Relaxed structures from a DFT study of an O vacancy near the interface of amorphous Al2O3 on β-Ga2O3(-201)

They can include metastable forms and reference structures, such as a clean host or a free molecule. Learned potentials proposed many of the starting structures, and made any amorphous part.

A periodic cell (Al48Ga60O161, charge +2), relaxed in HSE06:
269
Lattice="10.5862 0 0 0.3246 10.5813 0 0 0 25.3893" pbc="T T T"
Al 0.5 9.957 0.032
Ga 5.998 8.715 0.14
Ga 3.706 6.661 0.254
Ga 7.871 0.179 0.439
Ga 9.905 2.272 0.363
Ga 1.734 4.247 0.427
O 3.417 4.859 0.812
O 5.478 6.96 0.757
O 1.024 2.681 1.042
O 0.455 5.534 1.037
O 7.644 9.104 1.014
O 4.793 9.98 1.093
O 9.627 0.494 1.17
O 6.216 4.04 1.193
O 8.426 6.143 1.162
O 6.685 1.462 1.268
O 3.896 1.914 1.27
O 2.626 7.712 1.275
O 10.508 8.514 1.308
O 1.872 10.44 1.31
O 8.791 3.4 1.377
Ga 6.455 5.901 2.03
Ga 4.349 3.775 2.115
Ga 2.088 1.618 2.239
Ga 1.054 7.2 2.246
Ga 8.709 8.041 2.191
Ga 3.22 9.288 2.182
Ga 5.069 0.81 2.458
Ga 7.279 2.915 2.526
Ga 9.368 4.963 2.488
Ga 10.859 10.12 2.631
O 4.939 5.335 3.124
O 7.124 7.381 3.128
O 2.76 3.232 3.156
O 3.321 0.384 3.307
O 9.905 6.723 3.257
O 5.512 2.533 3.353
O 7.674 4.646 3.375
O 2.084 6.04 3.421
O 4.302 8.19 3.406
O 1.498 8.841 3.408
O 9.267 9.468 3.44
O 0.634 1.096 3.469
O 10.525 3.928 3.541
O 6.472 10.258 3.502
O 8.344 1.769 3.6
Ga 3.785 6.51 3.973
Ga 5.994 8.542 4.02
Ga 1.653 4.375 4.07
Ga 7.804 0.108 4.165
Ga 10.023 2.273 4.163
Ga 9.756 6.872 5.138
Ga 3.188 0.509 5.171
Ga 5.375 2.639 5.22
Ga 7.562 4.758 5.231
Ga 1.379 8.944 5.256
O 4.892 0.946 5.712
O 9.271 5.194 5.723
O 0.85 7.267 5.735
O 3.065 9.417 5.748
O 7.076 3.069 5.752
O 1.489 4.478 5.933
O 3.665 6.596 5.87
O 8.604 8.039 5.949
O 5.86 8.695 5.896
O 7.682 0.247 6
O 2.056 1.699 5.978
O 9.87 2.381 6.004
O 4.22 3.828 5.959
O 6.405 5.946 5.959
O 10.788 10.152 5.988
Ga 4.088 8.338 6.949
Ga 0.492 1.123 6.992
Ga 8.095 2.015 7.024
Ga 2.666 3.243 6.977
Ga 10.28 4.132 6.997
Ga 4.843 5.373 6.952
Ga 1.887 6.221 6.963
Ga 7.045 7.476 6.958
Ga 9.224 9.573 6.984
Ga 6.245 10.469 6.974
O 2.508 7.771 7.95
O 9.297 0.763 8.008
O 6.527 1.435 8.005
O 0.901 2.892 8.003
O 8.715 3.565 8.014
O 3.089 5.011 7.993
O 0.333 5.652 8.006
O 5.263 7.111 7.981
O 7.442 9.212 7.987
O 4.7 9.884 7.972
O 1.52 0.05 8.226
O 3.704 2.18 8.216
O 5.878 4.31 8.226
O 8.066 6.411 8.227
O 10.248 8.508 8.229
Ga 3.219 0.494 8.751
Ga 5.384 2.635 8.786
Ga 7.561 4.748 8.812
Ga 9.759 6.833 8.796
Ga 1.362 8.944 8.766
Ga 5.152 7.213 9.846
Ga 7.321 9.322 9.839
Ga 9.16 0.881 9.859
Ga 0.758 3.018 9.858
Ga 2.957 5.116 9.858
O 0.265 1.335 10.416
O 2.456 3.442 10.42
O 4.643 5.555 10.449
O 6.832 7.656 10.444
O 8.998 9.782 10.427
O 3.09 0.604 10.616
O 8.006 2.081 10.643
O 3.97 8.394 10.604
O 1.223 9.048 10.628
O 6.164 10.514 10.635
O 5.263 2.743 10.656
O 10.185 4.2 10.662
O 7.451 4.866 10.686
O 1.804 6.291 10.684
O 9.635 6.95 10.671
Ga 1.313 0.241 11.603
Ga 6.436 1.504 11.622
Ga 2.436 7.826 11.647
Ga 10.053 8.695 11.647
Ga 4.589 9.937 11.595
Ga 3.493 2.376 11.66
Ga 8.627 3.622 11.665
Ga 5.663 4.499 11.716
Ga 0.226 5.728 11.691
Ga 7.861 6.587 11.721
O 1.944 1.765 12.637
O 2.824 9.568 12.642
O 10.665 10.245 12.62
O 4.688 1.13 12.703
O 4.096 3.918 12.686
O 6.298 6.026 12.726
O 8.486 8.143 12.679
O 7.462 0.448 12.836
O 6.886 3.281 12.753
O 9.077 5.389 12.83
O 0.637 7.49 12.778
O 5.584 8.857 12.845
O 9.657 2.557 12.863
O 1.248 4.648 12.879
O 3.427 6.812 12.98
Ga 9.177 0.864 13.32
Ga 7.275 9.345 13.271
Ga 0.779 2.961 13.374
Ga 2.922 5.113 13.453
Ga 5.133 7.197 13.508
Al 2.719 9.691 14.391
Al 4.605 1.18 14.489
Al 6.82 3.377 14.539
Al 0.506 7.578 14.565
Al 9.108 5.429 14.65
O 4.364 10.122 14.937
O 6.224 1.743 15.007
O 1.225 0.183 15.133
O 2.093 8.193 15.134
O 9.026 0.899 15.16
O 0.683 2.851 15.21
O 8.479 3.821 15.154
O 10.742 5.938 15.163
O 7.161 9.467 15.152
O 3.458 2.27 15.326
O 5.665 4.523 15.328
O 2.824 4.999 15.269
O 5.339 7.319 15.36
O 9.925 8.665 15.415
O 8.04 6.612 15.5
Al 7.26 0.614 16.036
Al 1.811 1.654 15.964
Al 4.005 3.846 16.089
Al 5.449 9.017 16.111
Al 9.627 2.683 16.211
Al 6.437 6.065 16.169
Al 8.259 8.394 16.153
Al 10.46 10.302 16.151
Al 1.337 5.118 16.464
Al 2.262 8.308 16.906
O 5.586 0.021 17.034
O 10.618 1.328 17.111
O 7.914 2.056 17.081
O 10.471 4.138 17.187
O 3.886 8.977 17.242
O 8.658 10.073 17.154
O 6.804 7.965 17.304
O 1.427 6.795 17.409
O 1.008 9.453 17.439
O 2.552 0.998 17.515
O 2.662 4.207 17.463
O 4.984 3.265 17.625
O 6.697 5.103 17.658
Al 4.02 0.07 17.861
Al 6.807 3.122 17.982
Al 1.02 0.417 18.271
Al 7.825 0.485 18.741
Al 3.852 4.09 18.723
Al 10.16 4.104 18.904
O 8.43 3.902 19.03
Al 0.676 7.352 18.971
Al 6.728 8.209 19.075
O 6.538 1.757 19.164
Al 7.264 5.147 19.304
O 4.274 0.342 19.636
O 4.074 5.57 19.636
O 10.722 5.729 19.59
O 2.199 7.965 19.692
O 5.013 8.287 19.684
O 7.619 9.577 19.666
O 9.171 0.67 19.825
O 0.497 2.9 19.848
O 7.587 6.779 19.804
O 1.179 0.2 19.942
O 10.36 8.555 19.903
O 3.592 2.928 20.052
Al 3.673 7.172 20.105
Al 5.1 1.859 20.173
O 6.159 4.298 20.389
Al 1.976 3.059 20.809
Al 4.422 9.62 20.785
Al 10.525 1.322 20.874
Al 1.258 9.201 20.893
Al 9.089 9.641 20.863
Al 5.128 5.415 21.299
Al 0.341 5.752 21.356
Al 8.064 6.601 21.532
O 1.726 4.643 21.661
O 4.17 6.909 21.784
O 2.936 9.433 21.782
O 5.499 1.653 21.906
O 1.599 1.829 21.947
O 9.236 5.245 21.854
O 10.62 10.268 21.891
O 0.925 7.269 22.001
O 8.726 8.124 21.979
O 5.591 9.399 22.055
O 9.516 2.235 22.215
O 6.468 6.325 22.164
O 7.85 0.048 22.28
O 4.387 4.341 22.555
Al 6.203 0.148 22.733
Al 5.603 3.112 22.947
Al 8.895 3.731 22.92
Al 5.543 7.734 22.865
Al 2.749 4.763 23.125
Al 9.291 0.683 23.219
O 7.187 3.703 23.486
Al 3.131 9.442 23.58
Al 1.767 1.746 23.676
Al 1.038 7.361 23.733
Al 8.687 8.333 23.74
O 6.97 8.043 24.005
O 3.086 0.563 24.1
O 2.163 3.43 24.123
O 2.317 6.149 24.163
O 9.913 7.055 24.247
O 4.322 8.224 24.175
O 1.551 8.96 24.247
O 0.267 1.054 24.341
O 9.77 4.169 24.398
O 9.457 9.778 24.399
O 5.282 2.438 24.507
O 6.215 10.557 24.47
O 8.289 1.697 24.671
Al 4.502 0.95 25.202
Al 6.874 2.875 25.25
Al 9.624 5.67 25.308

A periodic cell (Al48Ga60O161, charge +1, net moment 1 μB), relaxed in HSE06:
269
Lattice="10.5862 0 0 0.3246 10.5813 0 0 0 25.3893" pbc="T T T"
Al 0.48 9.909 0.034
Ga 5.986 8.658 0.114
Ga 3.691 6.629 0.243
Ga 7.839 0.125 0.426
Ga 9.884 2.226 0.364
Ga 1.698 4.207 0.465
O 3.385 4.83 0.831
O 5.463 6.92 0.774
O 7.621 9.054 1.021
O 0.99 2.641 1.086
O 0.413 5.493 1.072
O 4.779 9.941 1.103
O 9.601 0.444 1.173
O 3.895 1.891 1.248
O 6.211 4 1.168
O 8.407 6.115 1.166
O 6.665 1.42 1.26
O 2.622 7.676 1.291
O 10.501 8.475 1.313
O 1.857 10.408 1.321
O 8.813 3.37 1.401
Ga 6.46 5.869 2.025
Ga 4.349 3.743 2.096
Ga 2.083 1.583 2.241
Ga 8.699 8.01 2.187
Ga 3.225 9.263 2.166
Ga 1.048 7.179 2.257
Ga 5.071 0.781 2.428
Ga 7.275 2.888 2.487
Ga 9.382 4.935 2.481
Ga 10.849 10.095 2.631
O 4.939 5.303 3.124
O 7.121 7.352 3.146
O 2.76 3.201 3.16
O 3.319 0.373 3.303
O 5.51 2.514 3.339
O 9.899 6.706 3.263
O 7.671 4.627 3.361
O 2.079 6.019 3.433
O 4.294 8.175 3.417
O 1.488 8.82 3.415
O 9.258 9.442 3.446
O 0.625 1.065 3.485
O 6.462 10.244 3.509
O 8.331 1.755 3.6
O 10.524 3.915 3.567
Ga 3.788 6.487 3.962
Ga 5.991 8.526 4.013
Ga 1.659 4.349 4.072
Ga 7.798 0.093 4.157
Ga 10.012 2.254 4.154
Ga 9.754 6.879 5.135
Ga 3.19 0.518 5.161
Ga 5.376 2.646 5.199
Ga 7.559 4.766 5.211
Ga 1.379 8.951 5.255
O 4.89 0.958 5.715
O 9.263 5.206 5.726
O 0.847 7.277 5.744
O 7.072 3.082 5.75
O 3.063 9.431 5.752
O 1.494 4.485 5.937
O 3.668 6.602 5.868
O 5.862 8.704 5.896
O 7.684 0.256 5.996
O 2.062 1.71 5.978
O 9.87 2.389 6
O 4.226 3.836 5.955
O 6.412 5.956 5.957
O 8.61 8.051 5.957
O 10.794 10.162 5.995
Ga 4.848 5.385 6.945
Ga 4.095 8.352 6.941
Ga 0.497 1.137 6.989
Ga 8.1 2.031 7.014
Ga 2.673 3.256 6.976
Ga 10.284 4.146 6.988
Ga 1.895 6.234 6.959
Ga 7.049 7.49 6.956
Ga 9.227 9.59 6.986
Ga 6.25 10.485 6.969
O 9.304 0.785 8.007
O 6.534 1.452 8.001
O 0.908 2.91 7.999
O 8.72 3.582 8.011
O 3.097 5.032 7.993
O 0.338 5.667 8.004
O 5.27 7.132 7.978
O 2.516 7.787 7.953
O 7.449 9.236 7.988
O 4.707 9.9 7.974
O 1.53 0.072 8.228
O 3.712 2.201 8.217
O 5.884 4.331 8.223
O 8.074 6.434 8.227
O 10.258 8.531 8.231
Ga 3.229 0.514 8.752
Ga 5.394 2.655 8.784
Ga 7.569 4.77 8.804
Ga 9.769 6.855 8.791
Ga 1.372 8.966 8.768
Ga 5.16 7.266 9.839
Ga 7.333 9.376 9.841
Ga 9.177 0.927 9.857
Ga 0.774 3.06 9.853
Ga 2.969 5.165 9.857
O 0.282 1.379 10.413
O 2.47 3.489 10.414
O 4.655 5.607 10.443
O 6.841 7.707 10.432
O 9.014 9.83 10.422
O 3.104 0.652 10.617
O 8.024 2.132 10.635
O 10.205 4.25 10.649
O 3.988 8.447 10.614
O 1.236 9.098 10.631
O 6.178 10.578 10.625
O 5.278 2.79 10.652
O 7.463 4.913 10.677
O 1.817 6.345 10.68
O 9.652 7.003 10.663
Ga 1.329 0.297 11.613
Ga 6.458 1.558 11.627
Ga 4.61 10.001 11.599
Ga 3.512 2.431 11.659
Ga 8.648 3.673 11.655
Ga 5.681 4.553 11.709
Ga 0.242 5.78 11.686
Ga 7.877 6.648 11.704
Ga 2.442 7.885 11.653
Ga 10.067 8.752 11.652
O 1.962 1.825 12.636
O 10.681 10.304 12.626
O 4.708 1.196 12.708
O 6.91 3.334 12.738
O 4.107 3.98 12.669
O 6.31 6.092 12.712
O 8.499 8.205 12.666
O 2.843 9.629 12.651
O 7.494 0.502 12.835
O 9.102 5.453 12.79
O 0.651 7.556 12.788
O 5.624 8.936 12.832
O 9.687 2.611 12.852
O 1.269 4.707 12.881
O 3.435 6.869 12.969
Ga 9.2 0.926 13.34
Ga 7.312 9.406 13.318
Ga 0.803 3.019 13.388
Ga 2.945 5.169 13.46
Ga 5.138 7.286 13.463
Al 2.746 9.77 14.406
Al 4.634 1.247 14.504
Al 6.859 3.427 14.529
Al 9.13 5.524 14.602
Al 0.526 7.665 14.585
O 4.397 10.188 14.93
O 6.257 1.809 14.995
O 1.259 0.274 15.141
O 8.517 3.92 15.092
O 2.118 8.273 15.145
O 9.064 1 15.181
O 0.715 2.936 15.224
O 5.648 4.576 15.23
O 10.754 6.014 15.154
O 7.199 9.549 15.181
O 2.855 5.066 15.276
O 5.335 7.409 15.317
O 3.498 2.339 15.36
O 8.024 6.725 15.371
O 9.946 8.765 15.429
Al 1.836 1.735 16.005
Al 6.422 6.104 15.957
Al 7.272 0.746 16.104
Al 4.046 3.921 16.111
Al 5.485 9.105 16.128
Al 9.628 2.756 16.202
Al 8.294 8.466 16.207
Al 10.491 10.391 16.177
Al 1.358 5.174 16.454
Al 2.303 8.375 16.926
O 5.605 0.14 17.028
O 7.953 2.274 17.043
O 0.077 1.406 17.132
O 10.489 4.195 17.202
O 8.668 10.214 17.196
O 6.796 8.097 17.307
O 3.923 9.068 17.252
O 6.881 5.23 17.422
O 1.482 6.835 17.383
O 1.044 9.523 17.438
O 2.585 1.071 17.549
O 2.67 4.238 17.458
O 5.084 3.476 17.671
Al 4.069 0.166 17.914
Al 6.946 3.36 18.091
Al 1.057 0.471 18.3
Al 8.197 5.84 18.367
Al 3.83 4.099 18.747
Al 7.817 0.513 18.824
Al 10.235 4.073 18.932
Al 0.659 7.326 18.935
O 8.469 4.185 18.996
Al 6.679 8.262 19.09
O 6.637 1.871 19.164
O 0.212 5.689 19.614
O 4.377 0.425 19.66
O 4.233 5.532 19.686
O 7.575 6.814 19.689
O 2.207 7.877 19.704
O 4.984 8.326 19.701
O 7.601 9.604 19.698
O 9.191 0.646 19.867
O 0.489 2.843 19.868
O 10.378 8.529 19.901
O 1.201 0.161 19.96
O 3.503 2.917 20.015
Al 3.721 7.147 20.153
Al 5.232 2.035 20.292
Al 1.962 3.03 20.845
Al 4.46 9.7 20.802
Al 10.545 1.258 20.92
Al 1.282 9.137 20.896
Al 9.098 9.573 20.87
O 5.839 3.671 20.982
Al 5.077 5.252 21.369
Al 0.354 5.742 21.387
Al 8.04 6.477 21.385
O 1.701 4.604 21.713
O 9.258 5.191 21.837
O 4.152 6.831 21.827
O 2.961 9.414 21.779
O 8.7 8.008 21.917
O 10.63 10.202 21.909
O 5.421 1.429 21.978
O 1.579 1.789 21.974
O 6.461 6.218 22.044
O 0.931 7.267 22.02
O 5.596 9.285 22.071
O 9.507 2.173 22.238
O 8.179 10.518 22.311
Al 6.197 0.034 22.757
Al 5.631 3.084 22.781
O 4.328 4.373 22.784
Al 5.534 7.621 22.831
Al 8.897 3.692 22.918
Al 9.279 0.619 23.235
Al 2.692 4.717 23.209
O 7.205 3.664 23.505
Al 3.14 9.388 23.578
Al 1.754 1.69 23.701
Al 8.664 8.261 23.675
Al 1.014 7.339 23.754
O 6.957 7.932 23.983
O 3.076 0.508 24.113
O 2.084 3.374 24.175
O 2.242 6.111 24.223
O 9.896 7.007 24.241
O 4.314 8.151 24.186
O 1.555 8.927 24.262
O 0.252 0.996 24.361
O 5.294 2.375 24.417
O 9.767 4.126 24.407
O 9.443 9.696 24.397
O 6.223 10.463 24.504
O 8.278 1.638 24.677
Al 4.512 0.936 25.166
Al 6.833 2.849 25.171
Al 9.599 5.629 25.305

A periodic cell (Al48Ga60O161), relaxed in HSE06:
269
Lattice="10.5862 0 0 0.3246 10.5813 0 0 0 25.3893" pbc="T T T"
Al 0.469 9.922 0.029
Ga 5.974 8.671 0.112
Ga 3.679 6.645 0.227
Ga 7.834 0.132 0.421
Ga 9.877 2.239 0.356
Ga 1.69 4.219 0.457
O 3.376 4.843 0.832
O 5.451 6.931 0.776
O 7.608 9.066 1.028
O 0.983 2.655 1.09
O 0.401 5.502 1.076
O 4.769 9.945 1.107
O 9.596 0.453 1.175
O 3.887 1.898 1.245
O 6.208 4.005 1.166
O 8.396 6.122 1.169
O 6.657 1.423 1.266
O 2.616 7.681 1.298
O 10.493 8.481 1.319
O 1.85 10.415 1.323
O 8.815 3.375 1.414
Ga 6.455 5.877 2.019
Ga 4.343 3.751 2.091
Ga 2.077 1.59 2.237
Ga 8.692 8.018 2.185
Ga 3.22 9.268 2.165
Ga 1.042 7.182 2.257
Ga 5.07 0.784 2.42
Ga 7.272 2.891 2.483
Ga 9.38 4.939 2.482
Ga 10.845 10.1 2.629
O 4.937 5.306 3.123
O 7.117 7.356 3.147
O 2.76 3.205 3.161
O 3.317 0.379 3.303
O 5.506 2.517 3.339
O 9.895 6.708 3.266
O 7.668 4.629 3.364
O 2.076 6.021 3.435
O 4.291 8.178 3.421
O 1.484 8.825 3.417
O 9.254 9.446 3.448
O 0.621 1.07 3.485
O 6.457 10.247 3.512
O 8.327 1.758 3.603
O 10.523 3.92 3.573
Ga 3.786 6.489 3.961
Ga 5.989 8.528 4.016
Ga 1.659 4.35 4.074
Ga 7.794 0.096 4.159
Ga 10.009 2.257 4.154
Ga 9.758 6.876 5.138
Ga 3.196 0.514 5.161
Ga 5.381 2.642 5.199
Ga 7.563 4.762 5.213
Ga 1.383 8.949 5.257
O 4.897 0.953 5.715
O 9.268 5.201 5.726
O 0.854 7.272 5.742
O 3.07 9.426 5.75
O 7.077 3.076 5.75
O 1.5 4.48 5.938
O 3.673 6.597 5.867
O 5.868 8.7 5.899
O 7.69 0.252 5.999
O 2.068 1.706 5.978
O 9.876 2.384 6.001
O 4.231 3.832 5.955
O 6.417 5.952 5.96
O 8.615 8.048 5.96
O 10.799 10.159 5.996
Ga 4.854 5.379 6.95
Ga 4.101 8.347 6.943
Ga 0.504 1.132 6.993
Ga 8.107 2.025 7.018
Ga 2.681 3.249 6.981
Ga 10.29 4.14 6.991
Ga 1.902 6.229 6.96
Ga 7.055 7.486 6.963
Ga 9.234 9.586 6.993
Ga 6.257 10.48 6.976
O 9.313 0.78 8.009
O 6.542 1.448 8
O 0.917 2.903 7.999
O 8.727 3.576 8.008
O 3.104 5.025 7.992
O 0.345 5.662 8
O 5.276 7.126 7.98
O 2.523 7.782 7.95
O 7.457 9.231 7.994
O 4.713 9.894 7.972
O 1.544 0.061 8.223
O 3.725 2.189 8.214
O 5.894 4.318 8.218
O 8.086 6.423 8.221
O 10.272 8.521 8.225
Ga 3.24 0.505 8.764
Ga 5.404 2.646 8.794
Ga 7.576 4.762 8.808
Ga 9.778 6.848 8.796
Ga 1.382 8.96 8.776
Ga 5.172 7.254 9.848
Ga 9.193 0.914 9.866
Ga 0.789 3.046 9.859
Ga 2.98 5.154 9.863
Ga 7.347 9.366 9.857
O 0.305 1.36 10.404
O 2.489 3.472 10.403
O 4.672 5.588 10.431
O 6.861 7.688 10.421
O 9.037 9.811 10.413
O 3.123 0.637 10.624
O 8.037 2.114 10.638
O 10.217 4.238 10.639
O 4.006 8.438 10.623
O 1.256 9.089 10.634
O 6.188 10.571 10.62
O 5.295 2.773 10.656
O 7.474 4.895 10.674
O 1.829 6.339 10.673
O 9.669 6.992 10.661
Ga 1.349 0.284 11.626
Ga 6.477 1.534 11.649
Ga 4.637 9.987 11.623
Ga 3.529 2.416 11.665
Ga 8.662 3.66 11.66
Ga 5.695 4.536 11.713
Ga 0.255 5.769 11.689
Ga 7.887 6.637 11.712
Ga 2.454 7.875 11.666
Ga 10.082 8.741 11.665
O 1.976 1.819 12.627
O 10.696 10.297 12.621
O 4.726 1.181 12.716
O 6.925 3.312 12.74
O 4.118 3.969 12.658
O 6.314 6.08 12.695
O 8.516 8.189 12.656
O 2.867 9.617 12.663
O 7.515 0.46 12.839
O 9.707 2.586 12.835
O 9.116 5.43 12.774
O 0.673 7.547 12.79
O 5.67 8.919 12.836
O 1.291 4.687 12.861
O 3.457 6.851 12.958
Ga 9.213 0.909 13.355
Ga 0.814 3.007 13.389
Ga 7.353 9.368 13.4
Ga 2.959 5.156 13.462
Ga 5.156 7.277 13.47
Al 2.777 9.748 14.429
Al 4.661 1.224 14.521
Al 6.884 3.399 14.54
Al 9.135 5.512 14.597
Al 0.544 7.656 14.603
O 4.435 10.164 14.931
O 6.289 1.777 14.991
O 1.289 0.262 15.14
O 8.545 3.896 15.07
O 10.766 5.993 15.127
O 9.077 0.987 15.189
O 0.731 2.917 15.214
O 5.661 4.544 15.215
O 2.144 8.255 15.155
O 7.252 9.505 15.245
O 2.871 5.048 15.269
O 7.998 6.702 15.296
O 5.332 7.386 15.314
O 3.523 2.321 15.364
O 9.966 8.762 15.42
Al 6.429 6.08 15.932
Al 1.849 1.724 16.006
Al 7.294 0.717 16.124
Al 4.063 3.909 16.116
Al 9.643 2.751 16.214
Al 5.532 9.078 16.157
Al 10.486 10.372 16.191
Al 8.383 8.346 16.361
Al 1.366 5.166 16.455
O 5.62 0.153 17.038
O 7.968 2.295 17.045
Al 2.319 8.346 16.952
O 0.097 1.39 17.125
O 10.513 4.169 17.191
O 8.694 10.233 17.238
O 6.727 8.113 17.328
O 3.93 9.072 17.254
O 2.672 4.212 17.444
O 6.937 5.268 17.398
O 1.498 6.808 17.355
O 1.046 9.501 17.444
O 2.597 1.063 17.551
O 5.103 3.529 17.678
Al 4.082 0.16 17.912
Al 6.999 3.446 18.094
Al 1.072 0.455 18.289
Al 8.299 6.014 18.275
Al 3.824 4.12 18.741
Al 7.789 0.533 18.836
Al 0.447 7.35 18.8
Al 10.225 4.107 18.924
O 8.481 4.277 18.972
Al 6.636 8.259 19.107
O 6.64 1.921 19.164
O 0.238 5.689 19.608
O 4.374 0.443 19.662
O 4.183 5.556 19.69
O 7.503 6.806 19.689
O 2.117 7.887 19.651
O 4.928 8.338 19.712
O 7.547 9.623 19.711
O 9.146 0.662 19.9
O 0.462 2.857 19.869
O 10.32 8.555 19.923
O 1.168 0.169 19.955
O 3.49 2.935 20.009
Al 3.631 7.17 20.14
Al 5.229 2.063 20.279
Al 1.941 3.049 20.829
Al 4.428 9.712 20.793
Al 10.525 1.267 20.909
Al 1.241 9.117 20.858
Al 9.063 9.583 20.865
O 5.815 3.705 20.986
Al 5.043 5.287 21.356
Al 0.347 5.771 21.359
Al 8.003 6.477 21.357
O 1.681 4.616 21.717
O 9.247 5.213 21.839
O 4.11 6.855 21.819
O 2.926 9.418 21.765
O 8.661 8.009 21.914
O 10.609 10.22 21.919
O 5.418 1.459 21.974
O 1.571 1.805 21.965
O 0.917 7.286 22.023
O 6.429 6.234 22.059
O 5.55 9.311 22.085
O 9.494 2.188 22.248
O 8.155 10.517 22.332
Al 6.17 0.054 22.754
Al 5.617 3.117 22.77
O 4.312 4.403 22.791
Al 5.504 7.635 22.822
Al 8.891 3.716 22.908
Al 9.271 0.624 23.221
Al 2.671 4.731 23.201
O 7.198 3.679 23.504
Al 3.118 9.394 23.557
Al 1.741 1.7 23.686
Al 8.638 8.277 23.66
Al 0.992 7.351 23.75
O 6.93 7.955 23.985
O 3.06 0.514 24.106
O 2.073 3.381 24.174
O 2.213 6.116 24.232
O 9.874 7.026 24.247
O 4.285 8.152 24.19
O 1.541 8.935 24.268
O 0.242 1.008 24.365
O 5.278 2.395 24.413
O 9.752 4.135 24.414
O 9.427 9.706 24.404
O 6.202 10.482 24.506
O 8.265 1.651 24.686
Al 4.494 0.953 25.153
Al 6.823 2.857 25.157
Al 9.588 5.644 25.304
